Simulation summary

Compound & Space group & System & Functional & Remark & Result \\
\hline
Ba$_{2}$NaAuO$_{4}$ & P4/mmm & - & HSE06 & - & lowest optical phonon frequency at Γ (imaginary shown as negative) 62.24 1/cm \\
Y$_{2}$Ni$_{2}$Ga & Immm & +1.5% biaxial strain in the (001) plane & PBEsol & - & lowest optical phonon frequency at Γ (imaginary shown as negative) 128.3 1/cm \\
Sr$_{2}$LuSbO$_{6}$ & C2/m & - & SevenNet-0 (machine-learned potential) & - & lowest optical phonon frequency at Γ (imaginary shown as negative) 66.39 1/cm \\
RuNaF6 & R-3, No. 148 & under biaxial strain of +1% in the (0001) plane, other dimensions fixed & r²SCAN & - & lowest optical phonon frequency at Γ (imaginary shown as negative) 77.09 1/cm \\
alpha-CO & - & - & r2SCAN+D3(BJ) & doubtful: two programs disagree under rVV10 & lowest optical phonon frequency at Γ (imaginary shown as negative) 40.26 1/cm \\
Ca$_{2}$SiGeO$_{6}$ & Fm-3m & - & PBEsol & - & lowest optical phonon frequency at Γ (imaginary shown as negative) -191.6 1/cm; direction-averaged optical dielectric constant 4.061; directionally averaged long-wavelength refractive index 2.015; linear birefringence (e-ray index minus o-ray index) 0.000 \\
In$_{2}$AlGaSe$_{6}$ & P1 & - & PBEsol & - & lowest optical phonon frequency at Γ (imaginary shown as negative) 44.30 1/cm \\
La$_{2}$Ru$_{2}$GeSi & P4mm & at 8 GPa & PET-OMAD-S (machine-learned potential) & - & lowest optical phonon frequency at Γ (imaginary shown as negative) 88.97 1/cm \\
N & P6$_{3}$/mmc & +3% uniaxial strain along [11-20] & BEEF-vdW & - & lowest optical phonon frequency at Γ (imaginary shown as negative) -50.95 1/cm \\
TeSe$_{2}$ & C2 & -3% uniaxial strain along [010], other dimensions held & HSE06+D3 & - & lowest optical phonon frequency at Γ (imaginary shown as negative) 101.3 1/cm \\
BaLaCuO$_{4}$ & I4mm & +2% biaxial strain in the (001) plane & PBEsol & - & lowest optical phonon frequency at Γ (imaginary shown as negative) 82.91 1/cm \\
SrClI & P3m1 & - & r2SCAN+rVV10 & - & lowest optical phonon frequency at Γ (imaginary shown as negative) 91.34 1/cm \\